{"compound": "C10H22MgO2", "space_group": "C2/c, no. 15", "method": "r2SCAN+rVV10", "Pugh's ratio B/G": 2.14, "longitudinal sound velocity vL [km/s]": 4.25, "shear wave velocity [km/s]": 2.28, "average sound speed v_avg [km/s]": 2.55, "Debye temperature θD [K]": 377, "κ_min [W m-1 K-1]": 1.2}
{"compound": "Ba3Ta2O8", "space_group": "R-3m, no. 166", "method": "r²SCAN", "Pugh's ratio B/G": 2.70, "longitudinal sound velocity vL [km/s]": 4.12, "shear wave velocity [km/s]": 2.05, "average sound speed v_avg [km/s]": 2.30, "Debye temperature θD [K]": 264, "κ_min [W m-1 K-1]": 0.68}
{"compound": "Hf3Cu4Sn4", "space_group": "I-42m", "method": "r²SCAN", "remark": "metallic, and in good metals electrons carry most of the heat", "Pugh's ratio B/G": 1.76, "longitudinal sound velocity vL [km/s]": 4.46, "shear wave velocity [km/s]": 2.54, "average sound speed v_avg [km/s]": 2.82, "Debye temperature θD [K]": 305, "κ_min [W m-1 K-1]": 0.70}
{"compound": "Y4Mg3Co2", "space_group": "P2/m, no. 10", "method": "r²SCAN", "remark": "metallic, and in good metals electrons carry most of the heat", "Pugh's ratio B/G": 1.90, "longitudinal sound velocity vL [km/s]": 4.39, "shear wave velocity [km/s]": 2.44, "average sound speed v_avg [km/s]": 2.72, "Debye temperature θD [K]": 280, "κ_min [W m-1 K-1]": 0.62}